transition-state theory on RPBE with PBEsol's prefactor predicts that a single manganese adatom at the B-type step edge, with its triangular microfacet, on platinum (111) (remark: the same calculation in r2SCAN+rVV10 missed its lab check on barriers) has a single-path hop rate of a step-attached adatom along the step foot at 25 °C of 8e+07 s⁻¹, a single-path hop rate of a step-attached adatom along the step foot at 100 °C of 6.3e+08 s⁻¹, a single-path hop rate of a step-attached adatom along the step foot at 250 °C of 6.6e+09 s⁻¹ and a single-path hop rate of a step-attached adatom along the step foot at 400 °C of 2.4e+10 s⁻¹. r2SCAN predicts that a Zn atom (bonded to 5 O; to 4 O without the defect; 1.53 Å from the defect) at an O vacancy (charge +2; the missing O was bonded to 2 In and 1 Zn; nearest metals Zn at 1.5 Å, In at 2.1 Å, Zn at 2.7 Å, In at 2.9 Å and Zn at 3.1 Å) in amorphous In-Zn-O with In:Zn = 2:1 (remark: such values missed their lab check; a learned potential made the glass) has a C_Q(⁶⁷Zn) of 22.9 MHz and an electric field gradient asymmetry parameter of 0.11. DD-r2SCAN gives a native O interstitial in hafnia [#29] (spin magnetic moments of 0 and 1 μB in charge states +2 and +1, respectively, metastable in charge state +2) (remark: one charge is never the lowest (negative U); the host itself traps this carrier about as well) a (+2/+1) defect level above the top of the valence band of 0.58 eV and a (+2/+1) defect level below the bottom of the conduction band of 6.29 eV. r2SCAN ΔSCF gives an O atom (neighbours Ga at 1.88 Å (which has 5 O), Ga at 1.88 Å (4 O), Ga at 2.06 Å (5 O)) in amorphous In-Ga-O with In:Ga = 1:5 (undefected host, quenched structure no. 5) (remark: not checked against measurements; a learned potential made the glass) an O 1s core-level shift (CLS) from the mean O binding energy in the pristine film of -0.25 eV. r2SCAN-D4//ωB97X-D3(BJ) predicts that the gas-phase insertion pathway from MoF5 + SiF2 to Mo(SiF3)F4 (remark: the same calculation in ωB97M-V missed its lab check on transition metals' reaction enthalpies) has an enthalpy of reaction at 298 K of -200.8 kJ mol⁻¹. r2SCAN gives polar orthorhombic (Pca21) Hf0.5Zr0.5O2 with Lu on 6.25% of the cation sites and compensating vacancies on 1.56% of the O sites ((111) film at 0% biaxial strain, one quasi-random Hf15Zr15Lu2O63 cell, uniform polarization reversal with oxygen crossing the cation planes, through Pbcm) (remark: the same calculation in r2SCAN+rVV10 missed its lab check; real films switch at far lower fields) an intrinsic Ec from the steepest slope of the path (forward) of 18.5 MV/cm and an intrinsic Ec from the steepest slope of the path (backward) of 17.5 MV/cm. r2SCAN+rVV10 predicts that a Ga atom (bonded to 3 C, and to N of the surface) of intact adsorbed GaEt3 on Si(100)(2×1) with 0.5 ML NH2 and 0.5 ML H paired on each dimer, with NH2 confined to one side of the row (adsorption density 0.85 nm⁻²) has a smallest bonded Ga–C distance of 1.99 Å, a max. Ga-C bond distance of 2.00 Å, an interatomic distance of the Ga-N bond (adsorbate to substrate) of 2.17 Å and a vertical position with respect to the top non-H surface atom prior to adsorption of 1.8 Å. ωB97M-V//r2SCAN+rVV10 predicts that the reaction (O)2Zr(NEtMe)2* + H2O → (O)2Zr(NEtMe)(OH)* + HNEtMe (co-reactant's ligand exchange; following O-H* + Zr(NEtMe)4 → O-Zr(NEtMe)3* + HNEtMe and then O-H* + O-Zr(NEtMe)3* → (O)2Zr(NEtMe)2* + HNEtMe; the grafted Zr is bonded to four O of the surface) on hydroxylated monoclinic ZrO2(-111) with 4.5×10¹⁴ cm⁻² bridging OH groups (1.33 nm² supercell) (remark: r2SCAN+rVV10 missed its lab check on barriers; the path ends above the lowest product, and the step's own rise may be far lower; the reference surface relaxed to a lower form) has an overall energy barrier including desorption (largest rise from any state to a later one) of 2.29 eV. TASK gives a single As vacancy near where HfO2 meets the Ga-terminated (001) face of GaAs (interface 1, upper (001) surface of GaAs, cation-terminated, adjoining HfO2: site 7.6 Å within GaAs, bonded to 4 Ga) (remark: one site in one model; the defect moves or rebonds away from this site; includes a wider rearrangement of the stack; the same calculation in HSE06 missed its lab check) a defect effective U parameter centered on charge state -2 of -0.76 eV. rev-vdW-DF2 predicts that the band of the symmetric Ru-N stretch of N bonded to two C and two Ru (mixed with the Ru-C stretch of CH2 bonded to N and Ru; one mode per cell) at the reacting site after the step NMe2* → MeN=CH2* + H* (earlier: NMe2 is adsorbed alone) on bare Ru(0001) (1.0 nm² cell) (remark: the product may have lower forms) has an average bond length for the stretching mode of 2.105 Å. rev-vdW-DF2 gives an ordered monolayer of the alcohol C8H18O (R-OH → RO* + H*, R = octyl, H* on a surface anion) on bare α-Al2O3(1-102) (2.74 molecules per nm², 2 per cell) (remark: this kind of calculation missed its lab check) a monolayer height, measured from the uncoated surface's highest atom to the molecules' highest atom with H omitted of 6.1 Å. r2SCAN on r2SCAN+rVV10 geometries predicts that the reaction Si-O + NH3 → Si-NH2 + H-O of one molecule with one Si-O bond in amorphous ZrSiO4 (at one 1.68 Å bond picked as typical, with the attacked Si bonded to 4 O, and the leaving O to 2 Si and 1 Zr at angles of 87° and 123° to the bond) (remark: not checked against measurements; a learned potential made the glass; other bonds change too; the search is unsure in glasses with a metal) has a ΔE(free molecule + empty glass → pre-reaction complex) of 0.06 eV. r2SCAN-D4/SMD//B3LYP-D4 predicts that the Si–N bond-breaking reaction in the etching of SiCN by aqueous HF2⁻ with NH4⁺, modeled by the Si(CH3)(NH2)2-NHSiH3 cluster (3 more waters included explicitly, 1 mol dm⁻³ etchant with its components already associated, proceeds associatively) (remark: this method missed its lab check; probably overstates the barrier, as another protonated group would leave first; another path, with a much lower barrier, may be taken instead; ωB97M-V's Si-N barriers are far below those from measured etch rates) has an overall free-energy barrier ΔG‡ (25 °C, largest climb from the reactants or any earlier minimum) of 33.1 kJ mol⁻¹ and a per-bond log10 TST rate (rate in s⁻¹) for 1 M preassociated etchant at T = 25 °C of 7.0. DD-PBE0 on HSE06 geometries predicts that Al on Si's site next to O on N's site in Si2N2O [Cmc21] (charge -1, spin 1/2, about C1 symmetry, nucleus: Al with 2 O at 1.71 to 1.74 Å and 2 N at 1.83 to 1.84 Å, part of the defect, 3.65 Å from the atom with the most spin) (remark: this charge is never the stable one; the sign means little, as η is near 1) has a ²⁷Al quadrupolar coupling constant of -2.93 MHz. PBEsol gives the band of the Ga-O stretch of OH bonded to Ga (mixed with the bend of OH bonded to two Zn; the lower in wavenumber of 2 such; 2 modes per cell) at the reacting site before the step O-H* + HfCl4 → O-HfCl3* + HCl on a-InGaZnO4 surface at a coverage of 6.9 OH/nm² (1.2 nm² surface cell) (remark: one small patch, and a learned potential made the glass) an average bond length for the stretching mode of 1.829 Å. HSE06 ΔSCF on r2SCAN+rVV10 geometries predicts that an F atom (bonded to As of the surface) of reacted SF6 (split into F3S (with no bond to the surface), F (on In), F (on As) and F (on Ga)) on pristine In0.5Ga0.5As(110) (adsorption density 0.69 nm⁻²) (remark: not checked against measurements; the alloy is an ordered stand-in; other products may be lower) has a chemical shift ΔEb of the fluorine 1s binding energy relative to fluorine bonded to sulfur in SF6 vapour of -5.65 eV. HSE06-D3//r2SCAN+rVV10 gives CoCp(CO)2 adsorbed on bare InP(110) (non-dissociative adsorption, θ = 0.68 nm⁻²) (remark: the same calculation in r2SCAN+rVV10 missed its lab check) an adsorption energy (negative if bound) of -1.05 eV. rev-vdW-DF2 predicts that an ordered monolayer of the phosphonic acid C8H19O3P (R-PO(OH)2 → RPO3* + H2, R = octyl) on clean NiAl(110) (coverage 3.46 molecules nm⁻², 2 per surface cell) (remark: not checked against measurements; the molecules pull a cation off the surface, and may etch it) has a reaction energy per molecule relative to the uncoated surface and gas-phase molecules (negative = favorable) of -3.42 eV and a ΔE_rxn per unit area (vs uncoated surface + gas, negative if exothermic) of -11.8 eV/nm². harmonic transition-state theory on r2SCAN+rVV10//rev-vdW-DF2 gives the reaction TiCp2* → Ti(cyclo[CCHCHCHCH])(Cp)* + H* on Si/Ti-terminated C54-TiSi2(131) (axes a < b < c) (remark: the same calculation in rev-vdW-DF2 missed its lab check on barriers; an adsorbate's ring lies on the surface, and has nearly left its metal) a log10 of the forward rate coefficient in s⁻¹ at 200 °C of 4.3, a log10 of the forward rate coefficient in s⁻¹ at 300 °C of 5.8, a log10 of the forward rate coefficient in s⁻¹ at 400 °C of 6.8 and a log10 of the reverse rate constant in s⁻¹ at 300 °C, per site at unit coverages of 5.0. RPBE on rescaled r2SCAN geometries gives a substrate-free layer, 1.28 nm thick, parallel to the (100) plane of nickel monosilicide [#62] (20 atomic layers thick, terminated on each side by Si 0.87 Å above the next Ni plane before relaxation, ordered top-side O adsorption at 5.4×10¹⁴ atoms/cm²) (remark: not checked against measurements) an energy of adsorption per oxygen atom from 1/2 O2, negative when bound, neglecting zero-point vibrations of -2.86 eV. G0W0@ωB97X-D3(BJ)//ωB97X-D3(BJ) gives gaseous YO (name: yttrium monoxide) (remark: not checked against measurements) a vertical ionization energy from occupied level 1 (counted from the HOMO, degenerate levels as one) of 6.3 eV, a vertical ionization energy from occupied level 2 (counted from the HOMO, degenerate levels as one) of 9.6 eV, a vertical ionization energy from occupied level 3 (counted from the HOMO, degenerate levels as one) of 10.0 eV, a vertical ionization energy from occupied level 4 (counted from the HOMO, degenerate levels as one) of 24.0 eV and a vertical ionization energy from occupied level 5 (counted from the HOMO, degenerate levels as one) of 32.7 eV. rev-vdW-DF2 gives the reaction Rh(CH2CHCH2)(CO)2* → Rh(CH2CHCH2)(CO)* + CO* on Si-terminated MnP-type RhSi(011) (axes b < a < c) precovered with 7.6 CH3 per nm² (supercell area of 1.58 nm²) (remark: the barrier may be far too high, as the path may not begin at the reactant's lowest pose; the layer rearranges into a higher form than its reference, and a lower one may exist; the search may have missed a lower arrangement of the layer) a Rh-C bond length in the transition state (breaking bond) of 3.55 Å, a magnitude of the TS imaginary frequency with the slab atoms held fixed of 138 1/cm, a Bader charge on the adsorbate in the transition state (net) of -1.41 e and a ZPVE correction to the forward barrier height of -0.04 eV. HSE06 on r2SCAN geometries predicts that an O atom (bonded to 3 In; to 4 In without the defect; 3.32 Å from the defect) at interstitial H (charge -1; as a hydroxyl; nearest metals In at 2.6 Å, In at 3.0 Å, In at 3.0 Å, In at 3.3 Å and In at 3.3 Å) in amorphous In-Zn-O with In:Zn = 5:1 (remark: such values missed their lab check; a learned potential made the glass; the structure isn't a minimum in HSE06; it may ionize in a larger cell; metals trap two of the electrons, and in HSE06 such forms are almost never as stable as charge +1; includes a lasting rearrangement of the glass) has a NQCC C_Q for ¹⁷O of -2.39 MHz. r2SCAN+rVV10 with HSE06 band edges + a hydrogenic model with r2SCAN's band mass gives S-site Br in 1T-hafnium disulfide [#164] (at the chemical-potential limit giving the lowest formation energy, Δμ(Br) = -1.53 eV, Δμ(S) = -1.85 eV (elemental references)) (remark: not checked against measurements) a formation energy at the VBM for charge state 0 of 0.42 eV.